Calculated properties

Q: What does r2SCAN give for a neutral native Al interstitial in monoclinic Al₄P₃Sb (No. 8) (periodic cell with 32 atoms)?
A: The maximum atomic displacement in the host lattice is 0.222 angstrom.

Q: What does PBE give for monoclinic InGaPAs(010) surface (No. 8) (film thickness 8.3 Å)?
A: The average distance from each atom to its closest neighbor is 2.446 angstrom, the slab thickness between the outermost nuclei is 6.852 angstrom and the shortest interatomic distance is 2.347 angstrom.

Q: What does PET-OMAD-S (machine-learned potential) give for tetragonal CuZnAl₄ (No. 97)?
A: The C44 is 31.87 GPa.

Task: estimate the PBEsol result for the (101) surface of Co2B (I4/mcm) (4.8 Å film).
Answer: E_surf 3.12 J/m2

Q: What does PBE give for orthorhombic HfVN₂ (No. 59)?
A: The cell length a is 2.993 angstrom, the unit-cell parameter b is 5.332 angstrom, the lattice constant c is 5.116 angstrom, the density is 10.47 g/cm3, the average distance from each atom to its closest neighbor is 2.146 angstrom and the shortest interatomic distance is 2.124 angstrom.

Q: What does r2SCAN give for hexagonal Ni₃Sn(0001) surface (No. 194) (film thickness 8.4 Å) (remark: doubtful)?
A: The density of states within about 0.2 eV of the Fermi energy is 0.871 states/eV per atom.

Q: What does PBE+D3(BJ) give for monoclinic Bi₂Sb₂S₃Te₂Se (No. 8)?
A: The average distance from Te to its 2 nearest neighbors is 2.888 angstrom and the average distance from Se to its 2 nearest neighbors is 2.846 angstrom.

Q: What does MACE-MPA-0+D3(BJ) (machine-learned potential) give for a neutral S-site vacancy in rock salt cadmium(II) sulfide (cadmium-rich, 32 atoms/cell)?
A: The formation energy is 1.03 eV.

Task: estimate the PBE result for orthorhombic W₅Mo₂(100) surface (No. 69) (film thickness 6.4 Å).
Answer: E_surf 3.69 J/m2

Q: What does PBEsol give for the (010) surface of Ti3SeS2 (Cm) (9.8 Å film)?
A: The E_surf is 1.79 J/m2.

Task: estimate the PBE result for a neutral Mo-site vacancy in triclinic MoAl₅ (No. 2) (periodic cell with 36 atoms).
Answer: density of states within about 0.4 eV of the Fermi energy 0.309 states/eV per atom

Task: estimate the HSE06@PBE result for a freestanding sheet of tetragonal lead monoxide (No. 129) (N = 4 layers).
Answer: theoretical E_gap 2.28 eV
In experiments on bulk PbO (tetragonal, P4/nmm), the band gap is 1.9 eV (indirect).

Q: What does PBE+D3(BJ) give for rhombohedral InGaSe₂ (No. 160)?
A: The volume per atom is 26.7 Å³/atom.

Q: What does PBE+D3(BJ) give for a neutral Ga-on-Te antisite (site 2 of 3) in Ga4Te3Se (P3m1) (32-atom cell) (remark: doubtful: the moment doesn't fit the electron count, so bands are partly filled on this k-mesh)?
A: The theoretical highest occupied to lowest unoccupied eigenvalue gap is 0.000 eV.

Q: What does PBE give for tetragonal NaAlGe(100) surface (No. 129) (film thickness 4.2 Å)?
A: The E_surf is 0.55 J/m2.

Task: estimate the MACE-MPA-0 (machine-learned potential) result for orthorhombic lanthanum lutetium oxide(100) surface (No. 62) (film thickness 12.0 Å).
Answer: E_surf 1.07 J/m2